Fe2CoMn [R-3m, rhombohedral]
functional: MEAM (force field)
elastic tensor component C44: 43.19 GPa
polycrystalline Poisson's ratio ν (Hill average): 0.362
polycrystalline longitudinal sound velocity: 5.573 km s⁻¹
polycrystalline shear wave velocity: 2.590 km s⁻¹
Debye temperature (elastic): 381.9 K

TiPt3SSe7 [Pm, monoclinic], +0.8% uniaxial strain parallel to [010]
functional: r2SCAN+D3(BJ)
computed band-gap energy: 0.00 eV

Au6GaAlF12 [R-3m, rhombohedral]
functional: revPBE
remark: doubtful: it includes the strain energy of another functional's geometry
E_form: -1.22 eV per atom

ZrSi2O6 [C2], -1% uniaxial strain along [100]
functional: GGA-PBE
length of lattice vector a: 9.882 Å
unit-cell parameter b: 5.010 Å
lattice parameter c: 5.928 Å
mass density: 2.756 g/cm³
mean NN distance: 1.668 Å
minimum first-shell coordination distance d_min of Si: 1.628 Å

TaVS5 [I4mm, tetragonal], at a pressure of 3 GPa
functional: GGA-PBEsol
relative volume variation: -5.340 %

HfSSe, ultrathin sheet, in-plane strain: +1%, biaxial
functional: r²SCAN
remark: doubtful
ionization energy: 6.23 eV

HfTa2NbC4 [R3m]
functional: MACE-MPA-0 (machine-learned potential)
Hill-averaged shear modulus GH: 210.3 GPa
aggregate Young's modulus Y (VRH): 524.1 GPa
elastic tensor component C11: 609.4 GPa
elastic tensor component C12: 194.1 GPa
elastic tensor component C13: 221.8 GPa
elastic tensor component C33: 600.6 GPa

Ni3AgCu2Sn2 [Cmmm], +1.6% biaxial strain in the (100) plane
functional: GGA-PBEsol
DOS within ~0.4 eV of EF: 0.529 states/eV per atom

InS [C2/m, monoclinic]
functional: GW (G₀W₀@PBE)
computed band-gap energy: 1.29 eV
measured: InS (β, orthorhombic, Pnnm): band gap 2.07 eV (indirect)

Li12Mn4SO11 [Amm2], +3% biaxial strain in the (010) plane
functional: GGA-PBEsol
remark: not the ground state; doubtful: the k-mesh, or the interpolation on it, may be too coarse
magnetization M: 0.56 μB per atom

MgZn5Te6 [Cm, monoclinic]
functional: MACE-MPA-0 (machine-learned potential)
lowest optical-branch frequency at the BZ center (negative for an imaginary mode): 40.70 cm-1

anatase HfO2 [I41/amd, tetragonal], under biaxial strain of +1% in the (001) plane
functional: GGA-PBEsol
electron band mass: 0.57 m0

BaCaSn2O6 [Amm2, orthorhombic], using the BaCaTi2O6 cell parameters
functional: GGA-PBEsol
electron band mass: 0.26 m0

CoSi [P63/mmc]
functional: GGA-PBE
DOS within ~0.2 eV of EF: 0.494 states/eV per atom
average Fermi velocity: 5.412 10⁵ m/s

Au2AgIn2 [P3m1, trigonal], under biaxial strain of +4.5% in the (0001) plane
functional: LDA
volume per atom: 19.7 Å³/atom

beta-SnSe [Cmcm], -0.8% biaxial strain in the (010) plane
functional: HSE06@PBE
remark: doubtful
computed band-gap energy: 0.49 eV
measured: unstrained SnSe (Pnma): band gap 0.9 eV (indirect)